Computed values

[r2SCAN+rVV10] As2 Ca1 (space group Pnma), substitutional Si impurity at the As site (7-fold site), 1 in every 16 substituted (remark: doubtful: it includes the strain energy of another functional's geometry): substitution energy E_sub = 1.00 eV
[MACE-MPA-0 (machine-learned potential)] Ni2 Rh7 (space group P-31m), substitutional Fe impurity at the Ni site, 1 in every 6 substituted: substitution energy E_sub = -0.37 eV